Calculated properties

1T-palladium ditelluride
functional: r²SCAN+rVV10, corrected for spin-orbit coupling
ΔH_f: -0.34 eV/atom
expt.: formation enthalpy = -75.75 kJ/mol (298.15 K, solution calorimetry)